Computed values

Calculations on hexagonal cesium cadmium zinc phosphide (Cs2CdZnP2) (P-6m2, #187) with MS2 yield a V/N of 30.6 Å3/atom. Calculations on tetragonal Cu2GeMgSe4 (I-42m, #121) with OFR2 yield a V/N of 22.2 Å3/atom.